Simulation summary

CuBa2Fe2N3 (No. 15); PBEsol; electronic density of states near the Fermi level (within about 0.4 eV) 0.484 states/eV per atom; largest local magnetic moment (spin contribution) 1.748 μ_B
silver(II) hexafluoroantimonate (No. 2), +1.6% biaxial strain in the (001) plane; r2SCAN+D4 (remark: doubtful: the average over energy may be far from the value at the Fermi level itself, and can even change the other way); electronic density of states near the Fermi level (within about 0.4 eV) 0.208 states/eV per atom
ScMn2Al5 (No. 139), +0.8% biaxial strain in the (001) plane; TM; electronic density of states near the Fermi level (within about 0.4 eV) 0.444 states/eV per atom; largest local magnetic moment (spin contribution) 2.554 μ_B
Nb2Mo2S7Se (No. 156); LDA; electronic density of states near the Fermi level (within about 0.4 eV) 0.372 states/eV per atom
Ti2Si2MoC5 (P3m1), P3m1 order with 0% unlike pairs; HSE06; electronic density of states near the Fermi level (within about 0.4 eV) 0.261 states/eV per atom
MgMoF6 (No. 163), +1.6% biaxial strain in the (0001) plane; PBEsol; electronic density of states near the Fermi level (within about 0.4 eV) 0.514 states/eV per atom; spin polarisation near the Fermi level 100 %; largest local magnetic moment (spin contribution) 1.248 μ_B; elastic strain energy 1.018 meV per atom; average of the two in-plane principal stresses (tension taken as positive) 0.644 GPa
CoAg4Cu3 (No. 6); PBEsol; electronic density of states near the Fermi level (within about 0.4 eV) 0.565 states/eV per atom; largest local magnetic moment (spin contribution) 1.599 μ_B
Hf2WSi3C6 (No. 156); SCAN; electronic density of states near the Fermi level (within about 0.4 eV) 0.182 states/eV per atom
Nb2SeS (No. 8), -2% biaxial strain in the (001) plane; PBEsol; electronic density of states near the Fermi level (within about 0.4 eV) 0.617 states/eV per atom; elastic strain energy 14.52 meV per atom; average of the two in-plane principal stresses (tension taken as positive) -6.905 GPa
RhCoRu2Ni2 (No. 8); r2SCAN; electronic density of states near the Fermi level (within about 0.4 eV) 1.165 states/eV per atom; spin polarisation near the Fermi level -10.41 %; largest local magnetic moment (spin contribution) 2.032 μ_B
UAuSb2 (No. 129); r2SCAN; electronic density of states near the Fermi level (within about 0.4 eV) 0.792 states/eV per atom; largest local magnetic moment (spin contribution) 2.445 μ_B
BiSb3S3 (No. 166); rVV10; electronic density of states near the Fermi level (within about 0.4 eV) 0.119 states/eV per atom